| Compound | Space group | System | Theory | Remark | Result |
|---|---|---|---|---|---|
| Zn$_{4}$SeTe$_{3}$ | P3m1 | - | WC | - | hole effective mass (harmonic mean over directions) 0.180 m0 |
| K$_{2}$TaSbO$_{6}$ | Fm-3m | - | GGA-PBEsol | doubtful | hole effective mass (harmonic mean over directions) 1.328 m0 |
| Pb$_{3}$SO$_{6}$ | Cmcm | - | rVV10 | doubtful | hole effective mass (harmonic mean over directions) 3.677 m0 |
| ScTaO4 | P-4m2 | at 7.5 GPa | DFT-LDA | - | hole effective mass (harmonic mean over directions) 1.108 m0 |
| SnGe$_{2}$SiO$_{8}$ | P3 | under 5 GPa pressure | GGA-PBEsol | - | hole effective mass (harmonic mean over directions) 2.002 m0 |
| SnSiC$_{2}$ | P3m1 | - | GLLB-SC | - | hole effective mass (harmonic mean over directions) 0.451 m0 |
| BaTaSbO$_{6}$ | F-43m | - | GGA-PBE | doubtful | hole effective mass (harmonic mean over directions) 1.476 m0 |
| moschelite (mercurous iodide) | - | under 3 GPa pressure | r²SCAN+D3(BJ) | - | hole effective mass (harmonic mean over directions) 0.370 m0 |
| AlBN$_{2}$ | R3m | under biaxial strain of +2% in the (0001) plane, other dimensions fixed | TPSS | - | hole effective mass (harmonic mean over directions) 0.616 m0; strain energy per atom 11.41 meV per atom; average in-plane stress (σ$_{xx}$ + σ$_{yy}$)/2 (tensile > 0) 10.87 GPa |
| MgMn$_{3}$Se$_{4}$ | P-4m2 | - | DFT-LDA | doubtful | hole effective mass (harmonic mean over directions) 2.222 m0 |
| cubic K3Bi | Fm-3m | - | GGA-PBE | doubtful | hole effective mass (harmonic mean over directions) 0.173 m0 |
| NaLiH2 | P4/mmm | +2% biaxial strain in the (001) plane | r²SCAN | - | hole effective mass (harmonic mean over directions) 0.768 m0 |